1. surface reaction CHCHCCHCHCHC_ads → CCHCHCHC_ads + C₂H₂_ads over Rh(100): rev-vdW-DF2 stretched C–C distance of the dissociating bond in the transition state 2.00 Å, transition-state imaginary-mode wavenumber with immobile slab atoms, sign dropped 455 cm-1, q_Bader(ads) at the TS -0.90 e, E_ZPE(TS) − E_ZPE(IS) -0.08 eV
2. CH₃C(C)O(ads) → CH₃CO(ads) + C(ads) on Pt(111): rev-vdW-DF2 stretched C–C distance of the dissociating bond in the transition state 1.99 Å, transition-state imaginary-mode wavenumber with immobile slab atoms, sign dropped 371 cm-1, q_Bader(ads) at the TS -0.18 e, E_ZPE(TS) − E_ZPE(IS) -0.06 eV
3. the reaction CC(O)O* → CO2* + C* on Ir(100): rev-vdW-DF2 stretched C–C distance of the dissociating bond in the transition state 2.05 Å, transition-state imaginary-mode wavenumber with immobile slab atoms, sign dropped 482 cm-1, q_Bader(ads) at the TS -0.74 e, E_ZPE(TS) − E_ZPE(IS) -0.06 eV